Calculated properties

According to EAM (force field), the (010) face of intermetallic TiW4 (space group Fmmm, No. 69) (4.5 Å film) has a surface energy per unit area of 2.29 J/m^2. According to DFT-LDA, CoNiAs2 (space group Pnnm) has a density of states within about 0.2 eV of the Fermi energy of 0.710 states/eV per atom. At the GGA-PBEsol level, W2CrMoO12 (space group Pmm2) (remark: doubtful) shows an effective mass of electrons of 0.90 mₑ. According to GGA-PBE, spinel GeSi2N4 has a relative permittivity εr (electronic contribution, averaged over directions) of 5.657, a n∞ (orientational average) of 2.378 and a Δn (ne − no) of 0.000. According to HSE, the (11-20) surface of GaAlAs2 (space group R3m) (10.0 Å film) has a calculated min. direct gap of 1.916 eV. At the PET-OMat-S (machine-learned potential) level, a nanosheet of ordered Sb2Se1.5S1.5 shows a ΔEf of -0.24 eV per atom. At the GGA-PBE level, a substitutional Pb impurity at the Sc site in scandium aluminum nitride Sc2AlN3 (space group Immm, No. 71) (1 in 10) (remark: doubtful: it includes the strain energy of another functional's geometry) shows an energy of substitution of 8.09 eV. According to GGA-PBEsol, the tantalum vanadium carbide Ta4VC5 (space group R-3m, No. 166) has a density of states within about 0.4 eV of the Fermi energy of 0.364 states/eV per atom.